We ran HSE06+D3(BJ) on W3TiS8 (space group P-6m2) (remark: doubtful: it includes the strain energy of another functional's geometry) and found that its formation energy is -1.07 eV per atom.
When Li3NbS2Se2 (space group Cc) (Cc order with 67% unlike pairs) is calculated with rSCAN (remark: doubtful: it includes the strain energy of another functional's geometry), the formation energy is -1.23 eV per atom.